Relaxed structures from a DFT study of W on Al's site in Ga3AlAs4 (P-43m)

They can include metastable forms and reference structures, such as a clean host or a free molecule. Learned potentials proposed many of the starting structures, and made any amorphous part.

A periodic cell (Al5As24Ga18W, charge +3), relaxed in r2SCAN:
48
Lattice="-5.6712 -5.6712 5.6712 -5.6712 5.6712 5.6712 -5.6712 0 -11.3425" pbc="T T T"
As -9.913 -1.411 -7.097
As -7.084 1.43 -7.073
W -11.339 -5.634 -5.671
Ga -8.461 -2.798 -5.719
Al -5.68 -0.001 -5.648
Ga -8.477 2.814 -5.602
As -9.947 -4.253 -4.265
As -9.92 1.397 -4.258
As -12.701 4.301 -4.294
As -7.081 -1.432 -4.238
As -4.264 1.425 -4.244
Ga -2.89 -0.05 -2.87
Ga -11.393 -2.788 -2.799
Ga -8.492 -0.014 -2.831
Ga -11.249 2.803 -2.795
Ga -5.689 2.821 -2.833
As -7.083 -4.244 -1.429
As -9.894 -1.432 -1.419
As -4.28 -1.406 -1.405
As -12.747 1.425 -1.422
As -7.096 1.411 -1.42
As -9.921 4.278 -1.396
Ga -8.51 -2.871 0
Al -11.309 0 -0.018
Al -5.709 -0.007 0.013
Ga -8.504 2.818 -0.002
As -12.733 -1.399 1.403
As -7.122 -1.434 1.422
As -9.914 1.411 1.414
As -4.277 1.423 1.416
As -7.095 4.281 1.397
Ga -5.624 -2.792 2.798
Ga -8.526 -0.015 2.832
Ga -11.329 2.816 2.824
Ga -5.761 2.808 2.789
Ga -14.13 -0.051 2.868
Ga -2.87 0.075 2.871
As -9.94 -1.43 4.24
As -7.073 -4.262 4.274
As -7.09 1.397 4.251
As -4.317 4.303 4.29
Al -11.337 0.003 5.649
Ga -8.537 2.806 5.597
Ga -8.559 -2.796 5.717
Al -5.667 0.005 5.666
As -7.099 -1.403 7.088
As -9.931 1.427 7.079
Ga -8.47 0.071 8.466

A periodic cell (Al5As24Ga18W, charge +1, atomic moments summing to 1.7 μB), relaxed in r2SCAN with forces of up to 0.13 eV/Å left:
48
Lattice="-5.6712 -5.6712 5.6712 -5.6712 5.6712 5.6712 -5.6712 0 -11.3425" pbc="T T T"
Ga -8.524 0.032 -8.485
As -7.085 1.427 -7.083
Ga -8.486 -2.808 -5.7
Al -5.67 0.002 -5.667
Ga -8.493 2.824 -5.637
As -7.086 -1.416 -4.254
As -9.918 1.406 -4.25
As -9.915 -4.241 -4.241
Ga -2.866 -0.029 -2.862
Ga -11.364 -2.807 -2.815
Ga -8.495 -0.003 -2.831
Ga -11.302 2.821 -2.821
Ga -5.673 2.833 -2.83
As -7.086 -4.244 -1.42
As -9.915 -1.413 -1.415
As -4.269 -1.416 -1.419
As -12.758 1.424 -1.42
As -7.087 1.418 -1.416
As -9.921 4.26 -1.41
Ga -8.508 -2.842 -0.003
Al -11.337 0.004 -0.003
Al -5.678 0.003 0.002
Ga -8.507 2.831 -0.003
As -9.928 -4.245 1.416
As -12.745 -1.415 1.417
As -7.099 -1.415 1.412
As -1.428 -1.428 1.425
As -9.925 1.419 1.413
As -4.259 1.424 1.42
As -7.093 4.259 1.407
Ga -5.652 -2.807 2.812
Ga -8.519 -0.004 2.827
Ga -11.341 2.832 2.825
Ga -5.713 2.823 2.819
Ga -14.149 -0.028 2.858
As -7.101 -4.242 4.24
As -7.095 1.405 4.248
As -9.929 -1.414 4.25
As -4.256 -1.409 4.252
As -4.252 4.25 4.25
Ga -8.523 2.82 5.634
W -5.676 -5.661 5.675
Ga -8.53 -2.808 5.694
Al -11.345 0.001 5.664
Al -5.673 0.009 5.672
As -7.091 -1.407 7.09
As -9.932 1.426 7.083
Ga -8.492 0.034 8.483

A periodic cell (Al5As24Ga18W, charge -1), relaxed in r2SCAN with forces of up to 0.11 eV/Å left:
48
Lattice="-5.6712 -5.6712 5.6712 -5.6712 5.6712 5.6712 -5.6712 0 -11.3425" pbc="T T T"
As -7.079 -1.401 -9.922
Ga -8.503 0.012 -8.495
As -9.922 -1.395 -7.078
As -7.07 1.428 -7.086
W -11.339 -5.665 -5.659
Ga -8.502 -2.816 -5.665
Al -11.336 0.012 -5.662
Al -5.658 0.01 -5.675
Ga -8.495 2.84 -5.678
As -9.933 -4.259 -4.265
As -7.075 -1.396 -4.252
As -12.749 -1.398 -4.25
As -9.917 1.425 -4.247
Ga -11.326 -2.817 -2.834
Ga -5.668 -2.821 -2.828
Ga -14.166 0.011 -2.834
Ga -8.499 0.014 -2.831
Ga -2.827 0.019 -2.83
Ga -11.341 2.839 -2.825
As -7.081 -4.244 -1.404
As -15.596 -1.392 -1.399
As -9.918 -1.394 -1.4
As -4.248 -1.412 -1.417
As -12.752 1.425 -1.401
As -7.074 1.427 -1.411
As -9.91 4.262 -1.41
Ga -8.501 -2.822 0.004
Al -11.345 0.01 0.017
Al -5.655 0.008 -0.001
Ga -8.498 2.848 0.007
As -9.918 -4.245 1.415
As -12.748 -1.414 1.434
As -7.082 -1.398 1.415
As -9.922 1.428 1.426
As -4.247 1.424 1.417
As -7.089 4.261 1.425
Ga -11.329 -2.823 2.842
Ga -5.671 -2.816 2.847
Ga -14.169 0.017 2.842
Ga -8.499 0.014 2.845
Ga -5.654 2.841 2.842
As -7.065 -4.259 4.279
As -9.923 -1.394 4.264
As -7.082 1.426 4.264
Ga -8.497 -2.818 5.673
Al -11.344 0.01 5.689
Ga -8.505 2.837 5.693
As -9.93 1.427 7.101

A periodic cell (Al5As24Ga18W, charge -1, atomic moments summing to 1.5 μB), relaxed in r2SCAN with forces of up to 0.11 eV/Å left:
48
Lattice="-5.6712 -5.6712 5.6712 -5.6712 5.6712 5.6712 -5.6712 0 -11.3425" pbc="T T T"
As -7.068 1.41 -7.11
Ga -8.504 -2.823 -5.663
Al -5.655 0.015 -5.678
Ga -8.49 2.826 -5.702
W -11.359 5.58 -5.649
As -9.932 -4.291 -4.302
As -7.081 -1.381 -4.26
As -9.923 1.428 -4.261
Ga -11.315 -2.845 -2.862
Ga -14.137 0.001 -2.868
Ga -5.683 -2.817 -2.844
Ga -8.506 0.021 -2.836
Ga -2.84 -0.007 -2.823
Ga -11.357 2.835 -2.834
As -7.101 -4.245 -1.428
As -15.549 -1.38 -1.444
As -9.924 -1.398 -1.416
As -4.269 -1.423 -1.41
As -12.764 1.42 -1.41
As -7.081 1.433 -1.419
As -9.921 4.258 -1.425
Ga -8.506 -2.815 -0.005
Al -11.346 0.008 0
Al -5.673 0.011 0
Ga -8.507 2.848 -0.002
As -9.91 -4.242 1.421
As -12.747 -1.429 1.408
As -7.092 -1.398 1.41
As -9.934 1.431 1.415
As -4.256 1.428 1.407
As -7.095 4.258 1.422
As -1.495 -1.415 1.467
Ga -11.331 -2.818 2.838
Ga -14.173 -0.011 2.817
Ga -8.509 0.021 2.831
Ga -5.655 2.846 2.842
Ga -5.694 -2.842 2.853
Ga -2.881 0.013 2.865
As -7.063 -4.296 4.29
As -9.929 -1.386 4.257
As -4.275 -1.419 4.274
As -7.092 1.428 4.259
Ga -8.5 -2.831 5.651
Al -11.359 0.01 5.676
Al -5.673 0.001 5.67
Ga -8.538 2.815 5.691
As -7.065 -1.423 7.063
As -9.948 1.402 7.111

A periodic cell (Al5As24Ga18W, charge -3), relaxed in r2SCAN with forces of up to 0.17 eV/Å left:
48
Lattice="-5.6712 -5.6712 5.6712 -5.6712 5.6712 5.6712 -5.6712 0 -11.3425" pbc="T T T"
As -7.058 1.404 -7.12
Al -5.647 0.021 -5.676
Ga -8.475 2.831 -5.724
Ga -8.538 -2.848 -5.619
As -9.981 -4.382 -4.358
As -12.72 -1.447 -4.291
As -7.088 -1.351 -4.258
As -9.93 1.447 -4.27
Ga -11.272 -2.879 -2.897
Ga -14.129 -0.017 -2.87
Ga -5.693 -2.787 -2.839
Ga -8.514 0.045 -2.837
Ga -2.82 0.026 -2.812
Ga -11.378 2.836 -2.819
As -7.106 -4.23 -1.415
As -15.543 -1.375 -1.44
As -9.938 -1.371 -1.417
As -4.272 -1.413 -1.411
As -12.777 1.419 -1.396
As -7.073 1.44 -1.426
As -9.917 4.262 -1.424
Ga -8.504 -2.761 -0.009
Al -11.354 0.014 0.006
Al -5.67 0.018 -0.008
Ga -8.508 2.854 -0.001
As -9.896 -4.227 1.406
As -12.744 -1.423 1.413
As -7.08 -1.37 1.409
As -9.946 1.439 1.421
As -4.252 1.43 1.395
As -7.099 4.261 1.417
As -1.52 -1.43 1.488
Ga -11.32 -2.799 2.832
Ga -14.184 0.022 2.806
Ga -8.504 0.043 2.826
Ga -5.631 2.857 2.834
Ga -5.729 -2.869 2.878
Ga -2.895 0.01 2.869
As -7.005 -4.379 4.337
As -9.92 -1.365 4.253
As -4.285 -1.438 4.285
As -7.085 1.443 4.264
Ga -8.461 -2.857 5.611
Al -11.36 0.016 5.675
Al -5.672 -0.013 5.67
Ga -8.553 2.817 5.703
W -5.705 5.493 5.706
As -9.951 1.398 7.121

A periodic cell (Al5As24Ga18W, charge -3, atomic moments summing to 1.1 μB), relaxed in r2SCAN:
48
Lattice="-5.6712 -5.6712 5.6712 -5.6712 5.6712 5.6712 -5.6712 0 -11.3425" pbc="T T T"
As -7.088 1.407 -7.114
Al -5.67 0.016 -5.702
Ga -8.503 2.856 -5.719
Ga -8.528 -2.866 -5.641
As -9.94 -4.35 -4.286
As -12.726 -1.446 -4.275
As -7.083 -1.383 -4.269
As -9.932 1.443 -4.268
Ga -11.288 -2.871 -2.864
Ga -8.514 0.03 -2.854
Ga -2.846 0.021 -2.863
Ga -5.684 -2.811 -2.831
Ga -14.15 -0.043 -2.846
Ga -11.387 2.836 -2.831
As -7.076 -4.224 -1.375
As -15.6 -1.355 -1.403
As -9.928 -1.379 -1.412
As -4.255 -1.412 -1.428
As -12.766 1.39 -1.397
As -7.081 1.428 -1.422
As -9.923 4.252 -1.426
Ga -8.507 -2.788 0.001
Al -11.357 -0.001 0.02
Al -5.66 0.008 -0.014
Ga -8.514 2.846 -0.003
As -9.942 -4.229 1.377
As -12.758 -1.422 1.431
As -7.086 -1.372 1.411
As -1.433 -1.39 1.426
As -9.94 1.429 1.425
As -4.249 1.401 1.404
As -7.095 4.248 1.415
Ga -5.706 -2.858 2.847
Ga -11.331 -2.817 2.832
Ga -14.161 0.025 2.849
Ga -8.501 0.033 2.849
Ga -2.859 -0.031 2.846
Ga -5.628 2.852 2.841
As -7.078 -4.324 4.256
As -9.932 -1.379 4.263
As -4.277 -1.44 4.273
As -7.082 1.439 4.269
Ga -8.485 -2.854 5.634
Al -11.347 0.018 5.7
Al -5.671 -0.016 5.672
Ga -8.517 2.848 5.708
W -5.698 5.646 5.67
As -9.92 1.403 7.112

A periodic cell (Al5As24Ga18W, charge -2, atomic moments summing to 0.6 μB), relaxed in r2SCAN:
48
Lattice="-5.6712 -5.6712 5.6712 -5.6712 5.6712 5.6712 -5.6712 0 -11.3425" pbc="T T T"
As -9.941 -1.399 -7.068
As -7.067 1.434 -7.105
Ga -8.519 -2.82 -5.651
Al -11.342 0.013 -5.669
Al -5.655 0.03 -5.681
Ga -8.491 2.848 -5.699
W -11.354 5.591 -5.653
As -9.96 -4.3 -4.32
As -12.734 -1.407 -4.274
As -7.08 -1.365 -4.26
As -9.925 1.446 -4.256
Ga -11.299 -2.835 -2.871
Ga -14.146 0.008 -2.852
Ga -5.683 -2.796 -2.832
Ga -8.506 0.035 -2.837
Ga -2.822 0.038 -2.818
Ga -11.362 2.852 -2.826
As -7.097 -4.228 -1.411
As -15.563 -1.37 -1.427
As -9.928 -1.372 -1.407
As -4.261 -1.401 -1.417
As -12.762 1.432 -1.401
As -7.077 1.445 -1.421
As -9.914 4.275 -1.42
Ga -8.503 -2.785 -0.002
Al -11.348 0.024 0.013
Al -5.663 0.026 -0.005
Ga -8.506 2.862 0.002
As -9.909 -4.227 1.411
As -12.747 -1.407 1.424
As -7.08 -1.375 1.41
As -9.932 1.445 1.426
As -4.25 1.437 1.406
As -7.097 4.273 1.422
As -1.471 -1.401 1.452
Ga -11.324 -2.801 2.836
Ga -14.182 0.036 2.816
Ga -8.502 0.033 2.838
Ga -5.643 2.86 2.839
Ga -5.698 -2.834 2.867
Ga -2.86 0.022 2.856
As -7.035 -4.302 4.313
As -9.926 -1.368 4.262
As -7.086 1.446 4.261
Ga -8.481 -2.826 5.644
Al -11.356 0.026 5.683
Ga -8.532 2.836 5.697
As -9.942 1.422 7.112

A periodic cell (Al5As24Ga18W, charge -2, atomic moments summing to 2.1 μB), relaxed in r2SCAN with forces of up to 0.10 eV/Å left:
48
Lattice="-5.6712 -5.6712 5.6712 -5.6712 5.6712 5.6712 -5.6712 0 -11.3425" pbc="T T T"
As -7.107 -1.376 -9.887
Ga -8.535 -0.016 -8.477
As -9.94 -1.436 -7.055
As -7.081 1.417 -7.107
Al -11.334 -0.004 -5.663
Al -5.666 0.025 -5.694
Ga -8.501 2.86 -5.704
Ga -8.51 -2.855 -5.632
As -12.722 -1.438 -4.272
As -7.072 -1.379 -4.258
As -9.921 1.441 -4.256
As -9.888 -4.333 -4.237
Ga -11.29 -2.859 -2.852
Ga -2.864 0.008 -2.872
Ga -5.673 -2.808 -2.826
Ga -14.132 -0.02 -2.85
Ga -8.502 0.028 -2.841
Ga -11.369 2.843 -2.825
As -7.059 -4.216 -1.368
As -9.92 -1.379 -1.405
As -4.249 -1.409 -1.414
As -15.576 -1.342 -1.412
As -12.758 1.404 -1.392
As -7.075 1.438 -1.418
As -9.916 4.258 -1.413
Ga -8.494 -2.782 0.009
Al -11.344 0.011 0.023
Al -5.656 0.022 -0.005
W -0.022 0.009 0.007
Ga -8.5 2.852 0.005
As -9.938 -4.216 1.384
As -12.75 -1.416 1.432
As -7.078 -1.366 1.418
As -9.926 1.439 1.431
As -4.243 1.417 1.416
As -7.083 4.258 1.425
Ga -11.325 -2.81 2.841
Ga -5.695 -2.845 2.85
Ga -14.132 0.01 2.88
Ga -8.495 0.036 2.855
Ga -5.629 2.861 2.855
As -7.113 -4.302 4.219
As -9.924 -1.376 4.27
As -7.076 1.441 4.274
Ga -8.489 -2.846 5.645
Al -11.331 0.026 5.709
Ga -8.503 2.855 5.713
As -9.912 1.415 7.121

A periodic cell (Al5As24Ga18W, atomic moments summing to 0.9 μB), relaxed in r2SCAN with forces of up to 0.12 eV/Å left:
48
Lattice="-5.6712 -5.6712 5.6712 -5.6712 5.6712 5.6712 -5.6712 0 -11.3425" pbc="T T T"
Ga -8.513 0.019 -8.499
As -7.074 1.42 -7.093
Ga -8.496 -2.815 -5.683
Al -5.664 0.005 -5.673
Ga -8.501 2.821 -5.671
As -9.924 -4.254 -4.257
As -7.084 -1.403 -4.258
As -9.919 1.406 -4.253
Ga -11.344 -2.815 -2.83
Ga -5.676 -2.831 -2.845
Ga -8.498 0.005 -2.831
Ga -2.852 -0.02 -2.846
Ga -11.326 2.822 -2.831
As -7.095 -4.246 -1.423
As -9.92 -1.403 -1.411
As -4.264 -1.424 -1.417
As -12.76 1.421 -1.414
As -7.081 1.422 -1.415
As -9.922 4.257 -1.415
Ga -8.508 -2.832 -0.003
Al -11.347 0.003 0.002
Al -5.669 0.003 -0.001
W -0.006 0.005 0.003
Ga -8.506 2.838 -0.002
As -9.921 -4.246 1.418
As -12.751 -1.426 1.414
As -7.094 -1.407 1.408
As -9.931 1.423 1.412
As -4.256 1.422 1.413
As -7.092 4.256 1.413
Ga -11.338 -2.831 2.84
Ga -5.67 -2.815 2.827
Ga -14.163 -0.022 2.841
Ga -8.516 0.004 2.828
Ga -5.688 2.825 2.831
As -7.093 -4.253 4.255
As -9.931 -1.401 4.254
As -4.252 -1.405 4.251
As -7.095 1.406 4.252
As -4.261 4.255 4.26
Ga -8.52 -2.815 5.677
Al -11.352 0.006 5.671
Al -5.673 0.004 5.672
Ga -8.518 2.817 5.665
As -7.093 -1.405 7.091
As -9.942 1.418 7.093
As -7.09 4.247 7.087
Ga -8.502 0.02 8.496

A periodic cell (Al5As24Ga18W, atomic moments summing to 2.4 μB), relaxed in r2SCAN with forces of up to 0.13 eV/Å left:
48
Lattice="-5.6712 -5.6712 5.6712 -5.6712 5.6712 5.6712 -5.6712 0 -11.3425" pbc="T T T"
As -9.956 -1.43 -7.055
As -7.079 1.414 -7.1
Ga -8.487 -2.829 -5.681
Al -5.66 0.009 -5.674
Ga -8.477 2.834 -5.676
As -9.924 -4.275 -4.292
As -7.086 -1.398 -4.261
As -9.92 1.435 -4.263
Ga -11.333 -2.846 -2.854
Ga -14.111 0.015 -2.896
Ga -5.679 -2.823 -2.843
Ga -8.503 0.016 -2.841
Ga -2.853 -0.002 -2.834
Ga -11.333 2.846 -2.832
As -15.509 -1.394 -1.482
As -7.093 -4.241 -1.422
As -9.92 -1.41 -1.429
As -4.273 -1.413 -1.415
As -12.75 1.422 -1.425
As -7.085 1.427 -1.42
As -9.915 4.265 -1.422
Ga -8.506 -2.819 -0.004
Al -11.335 0.004 -0.008
Al -5.682 0.006 0.006
Ga -8.508 2.841 -0.003
As -9.919 -4.239 1.416
As -12.742 -1.415 1.413
As -7.094 -1.411 1.425
As -9.929 1.427 1.415
As -4.267 1.426 1.422
As -7.101 4.264 1.419
As -1.523 -1.412 1.493
Ga -11.334 -2.824 2.838
Ga -5.678 -2.844 2.848
Ga -14.161 -0.005 2.829
Ga -8.51 0.016 2.836
Ga -5.683 2.849 2.832
Ga -2.908 0.019 2.895
As -7.082 -4.276 4.284
As -9.926 -1.4 4.257
As -7.095 1.435 4.261
Ga -8.522 -2.829 5.675
Al -11.355 0.005 5.672
Al -5.673 0.012 5.671
Ga -8.545 2.827 5.672
W -5.682 5.559 5.682
As -7.058 -1.43 7.055
As -9.939 1.409 7.101

A periodic cell (Al5As24Ga18W, charge +2, atomic moments summing to 0.9 μB), relaxed in r2SCAN with forces of up to 0.15 eV/Å left:
48
Lattice="-5.6712 -5.6712 5.6712 -5.6712 5.6712 5.6712 -5.6712 0 -11.3425" pbc="T T T"
As -7.075 1.423 -7.086
Ga -8.458 -2.8 -5.723
Al -5.666 0.001 -5.661
Ga -8.479 2.809 -5.627
As -9.937 -4.229 -4.266
As -7.081 -1.42 -4.256
As -9.909 1.397 -4.255
As -12.721 4.24 -4.276
Ga -2.873 -0.05 -2.872
Ga -11.37 -2.794 -2.803
Ga -8.481 -0.008 -2.83
Ga -11.274 2.809 -2.817
Ga -5.674 2.831 -2.833
As -7.085 -4.244 -1.435
As -9.902 -1.415 -1.419
As -4.271 -1.419 -1.418
As -12.745 1.418 -1.426
As -7.084 1.421 -1.422
As -9.921 4.263 -1.408
Ga -8.504 -2.852 -0.009
Al -11.323 -0.001 -0.009
Al -5.687 0 -0.004
Ga -8.502 2.83 -0.009
As -9.922 -4.242 1.422
As -12.739 -1.415 1.405
As -7.104 -1.419 1.404
As -9.921 1.421 1.405
As -4.266 1.422 1.411
As -7.09 4.264 1.398
Ga -5.64 -2.793 2.789
Ga -8.526 -0.009 2.813
Ga -11.335 2.828 2.815
Ga -5.734 2.811 2.802
Ga -14.14 -0.05 2.861
Ga -2.861 0.056 2.859
As -9.929 -1.416 4.242
As -4.247 -1.416 4.241
As -7.098 1.396 4.239
As -7.069 -4.231 4.255
As -4.3 4.246 4.277
Ga -8.526 2.808 5.612
W -5.677 -5.644 5.673
Ga -8.548 -2.799 5.704
Al -11.344 0.001 5.652
Al -5.667 0.013 5.663
As -7.091 -1.41 7.089
As -9.934 1.423 7.077
Ga -8.479 0.054 8.469

A periodic cell (Al11As48Ga36W, charge +2, atomic moments summing to 1 μB), relaxed in r2SCAN:
96
Lattice="5.6712 11.3425 5.6712 5.6712 5.6712 -11.3425 -5.6712 11.3425 -5.6712" pbc="T T T"
As 1.406 18.415 -15.605
Ga 2.836 11.345 -14.172
Ga 0.031 14.162 -14.15
Ga 2.864 16.993 -14.145
As 4.253 12.755 -12.756
As 4.257 18.444 -12.752
As 4.256 24.093 -12.754
As 1.419 15.602 -12.744
Ga 2.815 8.528 -11.301
Al 0.011 11.35 -11.34
Al 5.67 11.349 -11.337
Ga 2.844 14.18 -11.336
Al -0.005 17.017 -11.329
Al 5.669 17.015 -11.338
Ga 2.833 19.853 -11.329
Al 5.672 22.679 -11.337
W 5.669 28.34 -11.337
As 4.25 9.938 -9.92
As 1.414 12.767 -9.922
As 7.085 12.758 -9.925
As -1.424 15.604 -9.922
As 4.249 15.599 -9.92
As 1.415 18.431 -9.924
As 7.084 18.439 -9.924
As 4.253 21.271 -9.92
As 7.086 24.096 -9.924
Ga 2.805 5.709 -8.477
Ga -0.003 8.523 -8.505
Ga 5.634 8.525 -8.481
Ga 8.502 11.343 -8.508
Ga -2.812 11.382 -8.534
Ga 2.833 11.355 -8.502
Ga 0.005 14.196 -8.509
Ga 5.665 14.173 -8.513
Ga 2.834 17.022 -8.504
Ga 8.477 16.983 -8.531
Ga 5.662 19.848 -8.501
Ga 2.836 22.689 -8.501
As 4.249 7.092 -7.07
As 1.416 9.933 -7.09
As 7.094 9.92 -7.092
As -1.404 12.764 -7.09
As 4.251 12.763 -7.082
As 1.418 15.604 -7.082
As 7.071 15.595 -7.09
As 4.251 18.426 -7.081
As 9.934 18.402 -7.072
As 1.419 21.271 -7.094
As 7.093 21.256 -7.092
As 4.251 24.105 -7.082
Ga 2.832 2.851 -5.668
Al -0.001 5.677 -5.656
Ga 2.829 8.524 -5.662
Al 0.007 11.346 -5.671
Al 5.666 11.342 -5.677
Ga -2.814 14.198 -5.704
Ga 2.834 14.181 -5.67
Ga 8.484 14.159 -5.702
Al -0.011 17.014 -5.673
Al 5.662 17.009 -5.669
Ga 2.829 19.85 -5.678
Ga -2.815 8.492 -5.639
As 1.415 7.096 -4.253
As 1.413 12.761 -4.254
As 7.088 12.76 -4.253
As 1.413 18.432 -4.251
As 7.067 18.431 -4.251
As 4.248 21.269 -4.264
As -1.408 9.929 -4.249
As 4.256 9.932 -4.248
As -1.423 15.591 -4.245
As 4.244 15.6 -4.248
As 9.918 15.604 -4.241
Ga 0.036 2.855 -2.85
Ga -0.038 19.83 -2.855
Ga 2.833 5.684 -2.833
Ga 0.001 8.509 -2.822
Ga 5.668 8.509 -2.833
Ga 2.832 11.351 -2.834
Ga 0.008 14.182 -2.833
Ga 5.659 14.177 -2.839
Ga 2.835 17.019 -2.831
As 1.416 4.267 -1.415
As 4.255 7.092 -1.417
As 1.416 9.93 -1.417
As 4.255 12.755 -1.416
As 1.418 15.6 -1.413
As 7.074 15.595 -1.419
As 4.256 18.432 -1.415
As 1.421 21.279 -1.42
Ga 2.822 8.502 -0.003
Al 5.667 11.337 -0.006
Ga 2.836 14.177 -0.003
As 4.246 9.924 1.404
As 7.084 12.759 1.401
As 4.245 15.584 1.428

A periodic cell (Al11As48Ga36W, charge +1, atomic moments summing to 1.7 μB), relaxed in r2SCAN:
96
Lattice="5.6712 11.3425 5.6712 5.6712 5.6712 -11.3425 -5.6712 11.3425 -5.6712" pbc="T T T"
As 1.419 18.428 -15.593
Ga 0.029 14.162 -14.159
As 4.257 12.763 -12.755
As 4.257 18.436 -12.755
As 4.249 24.084 -12.762
As 1.417 15.597 -12.743
Ga 2.814 8.53 -11.309
Al 0.002 11.346 -11.335
Ga -2.828 14.183 -11.343
Ga 2.844 14.176 -11.332
Al 0.003 17.017 -11.332
Ga 2.833 19.845 -11.336
Al 5.669 22.673 -11.343
As 4.255 9.939 -9.922
As 1.417 12.76 -9.924
As 7.086 12.764 -9.925
As -1.414 15.599 -9.926
As 4.255 15.601 -9.922
As 1.417 18.432 -9.92
As 7.087 18.436 -9.924
As 4.254 21.265 -9.925
As 7.086 24.086 -9.925
Ga 2.815 5.698 -8.487
Ga -0.002 8.513 -8.497
Ga 5.643 8.522 -8.486
Ga 2.831 11.349 -8.498
Ga -2.818 11.37 -8.526
Ga 0.006 14.184 -8.51
Ga 5.662 14.173 -8.509
Ga 2.833 17.012 -8.505
Ga 8.485 16.982 -8.527
Ga 5.667 19.847 -8.503
Ga 2.837 22.678 -8.507
As 4.252 7.088 -7.075
As 1.416 9.928 -7.083
As 7.09 9.923 -7.086
As -1.405 12.759 -7.089
As 4.253 12.76 -7.084
As 1.414 15.601 -7.085
As 7.072 15.596 -7.086
As 4.25 18.43 -7.089
As 9.92 18.434 -7.09
As 1.413 21.267 -7.092
As 7.085 21.269 -7.089
As 4.255 24.1 -7.091
Al 0.005 5.676 -5.668
Ga 2.832 8.513 -5.664
Al 0.009 11.347 -5.667
Al 5.668 11.342 -5.675
Ga -2.816 14.194 -5.698
Ga 2.831 14.178 -5.674
Ga 8.484 14.155 -5.7
Al -0.005 17.014 -5.673
Al 5.658 17.013 -5.672
Ga 2.83 19.848 -5.678
Ga -2.818 8.491 -5.638
As 1.417 7.089 -4.252
As -1.402 9.926 -4.252
As 4.256 9.929 -4.256
As 1.421 12.761 -4.252
As -1.416 15.594 -4.251
As 4.249 15.596 -4.257
As 9.922 15.596 -4.256
As 1.419 18.428 -4.252
As 7.073 18.429 -4.254
As 4.25 21.261 -4.255
As 7.087 12.756 -4.25
Ga 0.031 2.858 -2.854
Ga -0.032 19.826 -2.857
Ga -2.828 5.671 -2.827
Ga 2.844 5.678 -2.839
Ga 0.009 8.504 -2.826
Ga 5.667 8.507 -2.839
Ga -2.812 11.312 -2.81
Ga 2.836 11.341 -2.837
Ga 0.004 14.174 -2.836
Ga 5.663 14.178 -2.84
Ga 2.834 17.007 -2.833
As 1.419 4.267 -1.415
As 4.256 7.089 -1.417
As 1.418 9.929 -1.414
As 4.251 12.759 -1.42
As 1.416 15.594 -1.415
As 7.085 15.59 -1.418
As 4.249 18.43 -1.416
As 1.414 21.265 -1.419
W -0.001 0.003 -0.002
Al 0.001 5.679 0.003
Ga 2.831 8.502 -0.007
Al 0.001 11.336 0.003
Al 5.669 11.342 -0.012
Ga 2.838 14.176 -0.002
As 4.254 9.926 1.403
As 7.086 12.759 1.404
As 4.252 15.598 1.416
Ga 2.824 5.664 2.826

A periodic cell (Al11As48Ga36W, charge -1), relaxed in r2SCAN:
96
Lattice="5.6712 11.3425 5.6712 5.6712 5.6712 -11.3425 -5.6712 11.3425 -5.6712" pbc="T T T"
As 1.395 18.413 -15.616
As 1.418 15.595 -12.755
As 4.25 24.097 -12.76
Al 0.001 11.343 -11.341
Ga 2.833 14.177 -11.345
Al -0.002 17.012 -11.35
Ga 2.838 19.853 -11.34
As 4.253 9.926 -9.923
As 1.419 12.758 -9.923
As -1.418 15.595 -9.931
As 4.255 15.593 -9.927
As 1.414 18.428 -9.928
As 4.258 21.271 -9.925
As 7.09 24.098 -9.921
Ga 5.681 8.507 -8.501
Ga 2.837 11.335 -8.507
Ga -0.005 14.174 -8.509
Ga 5.676 14.178 -8.502
Ga 2.839 17.014 -8.508
Ga 5.674 19.852 -8.505
Ga 2.835 22.682 -8.502
Ga 8.503 22.683 -8.509
Ga 5.66 25.517 -8.504
As 4.251 7.088 -7.086
As 1.412 9.924 -7.088
As 7.086 9.935 -7.075
As -1.415 12.761 -7.09
As 4.25 12.759 -7.088
As 1.417 15.595 -7.093
As 7.086 15.593 -7.088
As 4.258 18.428 -7.087
As 9.942 18.412 -7.068
As 1.412 21.269 -7.084
As 7.081 21.276 -7.086
As 4.254 24.093 -7.081
Al -0.001 5.672 -5.669
Ga 2.832 8.502 -5.676
Al -0.008 11.341 -5.673
Al 5.665 11.344 -5.665
Ga -2.831 14.178 -5.659
Ga 2.834 14.178 -5.67
Ga 8.508 14.175 -5.658
Al 0.006 17.015 -5.676
Al 5.68 17.013 -5.671
Ga 2.838 19.848 -5.673
Ga 8.504 19.849 -5.676
As 1.418 7.087 -4.251
As -1.413 9.924 -4.252
As 4.247 9.924 -4.254
As 1.413 12.757 -4.255
As -1.405 15.606 -4.256
As 4.257 15.598 -4.257
As 9.946 15.615 -4.271
As 1.422 18.423 -4.261
As 4.262 21.265 -4.263
As 7.079 12.752 -4.248
As 7.086 18.43 -4.25
Ga 2.835 5.664 -2.834
Ga -0.004 8.506 -2.836
Ga 5.671 8.507 -2.836
Ga -2.838 11.349 -2.837
Ga 2.833 11.343 -2.831
Ga 0.002 14.181 -2.832
Ga 5.668 14.176 -2.832
Ga -2.833 17.012 -2.832
Ga 2.84 17.012 -2.835
Ga 8.504 16.997 -2.832
Ga 0.011 19.845 -2.833
Ga 5.669 19.844 -2.84
Ga 2.837 22.67 -2.836
As 1.42 4.254 -1.416
As -1.417 7.085 -1.415
As 4.253 7.087 -1.42
As 1.415 9.922 -1.414
As -1.412 12.76 -1.411
As 4.253 12.757 -1.412
As 1.416 15.6 -1.412
As 7.076 15.595 -1.407
As 4.26 18.423 -1.417
As 1.4 21.283 -1.396
W 0 0.002 -0.003
Al -0.001 5.663 -0.001
Ga 2.84 8.507 0.006
Al -0.001 11.342 0.001
Al 5.671 11.342 0.01
Ga 2.836 14.181 0.004
Ga 8.5 14.172 -0.002
Al 0.001 17.022 0.002
Ga 2.837 19.846 -0.008
As 1.415 7.084 1.416
As 4.254 9.923 1.416
As 1.41 12.76 1.412
As 7.091 12.76 1.418
As 4.256 15.604 1.413
Ga 2.835 11.348 2.836
Ga 5.664 14.176 2.837
